Formula  Case  Method  Bond length d(F-S) [Å]  d(F–Zr_surf) [Å]  Δz above the uppermost heavy atom of the adsorbate-free surface [Å]
clean m-ZrO2(-111)  F atom (bonded to S, and to Zr of the surface) of intact adsorbed SF6, coverage 0.75 per nm²  r2SCAN+rVV10  1.60  2.68  1.4